compound & system & functional & mean Ti–F bond distance [Å] & mean Ti–OH bond distance [Å] & ⟨r(Ti–OH2)⟩ [Å] & number of hydrogen bonds accepted from the solute by outer-shell water molecules & H-bond count with outer waters (solute as acceptor) \\
\hline
aqueous [TiF2(OH)3(H2O)]²⁻ ion & doublet state, octahedral geometry & B3LYP-D4/C-PCM with 12 explicit outer waters & 2.042 & 2.015 & 2.343 & 4 & 9 \\